- Cl at an interstitial site in amorphous In-Ga-Zn oxide (In:Ga:Zn = 4:2:3 at. ratio), mean across sites, EF at CBM, reservoir ½Cl2: DD-PBE0 (remark: a learned potential made the glass; not checked against measurements) ΔEf (charge -1) -1.09 eV
- O-vacancy defect near the interface of an amorphous HfO2 film on amorphous Al2O3, 5.1 Å from interface 2 in a-Al2O3, coordinated by 3 Al, EF at the a-HfO2 VBM, chemical potential referenced to O2 molecules: HISS (remark: one site in one model; not checked against measurements) ΔEf, charge state 0 6.66 eV
- substitutional N at the O site in a-InGaZnO with In:Ga:Zn = 2:1:1, O site originally coordinated by two Ga (1.83, 1.88 Å) and one In (2.12 Å), Fermi level at the CBM, referenced to ½N2 and ½O2: DD-PBE0 (remark: a learned potential made the glass; not checked against measurements, and a related check on crystals missed; one site in one model) ΔEf (charge +1) 5.65 eV, ΔEf (charge -1) 3.60 eV
- Mo(NH)(CO)3 adsorbed on Mo/N-terminated β-Mo2N(001): optB88-vdW//rev-vdW-DF2 (remark: the same calculation in rev-vdW-DF2 missed its lab check) formation energy referenced to solid Mo and gas-phase CH4, H2O, NH3 and H2 2.65 eV
- CCHCHCHC on Si-terminated Mo5Si3(110): rev-vdW-DF2 (remark: this method missed its lab check) formation energy (reference species: CH4(g), H2(g)) 5.62 eV
- interstitial O2 in amorphous In-Zn-O (In:Zn = 2:1), at a site beside a void where it rests at charge 0 as a triplet O2 molecule, with O bonded to Zn at 2.18 Å, In at 2.62 Å, and O bonded to In at 2.59 Å, Fermi level at the conduction band minimum, against O2 gas: HSE06 (relaxed in HSE06) (remark: a learned potential made the glass; not checked against measurements, and a related check on crystals missed; without dispersion; one site in one model) ΔEf (charge 0) 2.03 eV, ΔEf (charge -2) 1.11 eV
- SiHF2 on Si-terminated Mo3Si(110): r²SCAN+rVV10//rev-vdW-DF2 (remark: the same calculation in rev-vdW-DF2 missed its lab check) formation energy relative to HF(g), SiH4(g) and H2(g) -3.66 eV
- H atom adsorbed on the Ir(111) surface: rev-vdW-DF2 (remark: this method missed its lab check) formation energy relative to H2(g) -0.50 eV
- MoF* on F-precovered Mo(110), 10.7 F nm⁻², supercell area of 1.12 nm²: optB88-vdW//rev-vdW-DF2 (remark: the same calculation in rev-vdW-DF2 missed its lab check on clean surfaces; the layer rearranges into a higher form than its reference, and a lower one may exist; the layer has a lower arrangement that the search missed) formation energy E_f with respect to solid molybdenum and gaseous HF and H2 0.23 eV, adsorption energy difference from the bare surface (positive if weaker) 0.72 eV
- RuCl2 on Ru(0001): RPBE//rev-vdW-DF2 (remark: the same calculation in rev-vdW-DF2 missed its lab check) formation energy E_f with respect to solid ruthenium and gaseous HCl and H2 -0.88 eV
- AlBrI3 on Al-terminated Al3Ti(110): optB88-vdW//rev-vdW-DF2 (remark: the same calculation in rev-vdW-DF2 missed its lab check) ΔEf [Al(s), HBr(g), HI(g), H2(g) reference] -6.15 eV
- O at an interstitial site in amorphous In-Ga-Zn oxide (In:Ga:Zn = 2:1:3 at. ratio), mean across sites, EF at CBM, reservoir ½O2: HISS (remark: a learned potential made the glass; not checked against measurements, and a related check on crystals missed) ΔEf (charge 0) 0.63 eV, ΔEf (charge -2) -1.59 eV
- interstitial O in amorphous InGaZnO4, at a site where it rests at charge 0 as a peroxide ion, with O bonded to In at 2.16 Å, In at 2.40 Å, and O bonded to Ga at 1.86 Å, In at 2.24 Å, Fermi level at the conduction band minimum, against ½O2: HISS (remark: a learned potential made the glass; not checked against measurements, and a related check on crystals missed; one site in one model) ΔEf (charge 0) 0.94 eV, ΔEf (charge -2) -2.53 eV
- Co(CH2CHCH)(CO)3 on Al/Co-terminated CoAl(110): rev-vdW-DF2 (remark: this method missed its lab check; the program warned about an electronic state; some starts fell apart, so it may be short-lived) ΔEf [Co(s), CH4(g), H2O(g), H2(g) reference] 6.06 eV
- an interstitial N2 molecule in amorphous In-Ga-Zn oxide (In:Ga:Zn = 10:1:1), at a site beside a void where it rests at charge 0 as an N2 molecule, with N bonded to In at 2.61 Å, and N bonded to no metal, Fermi level at the conduction band minimum, against N2 gas: DD-PBE0 (remark: a learned potential made the glass; not checked against measurements; without dispersion; one site in one model) ΔEf (charge 0) 1.82 eV
- substitutional F at the O site in a-InGaZnO with In:Ga:Zn = 3:2:1, mean over sites, EF = E_CBM, vs. ½F2 and ½O2: HSE06 (relaxed in HSE06) (remark: a learned potential made the glass; not checked against measurements; some of its traps are shallow in r2SCAN, and may ionise in a larger cell) ΔEf (charge -1) 0.56 eV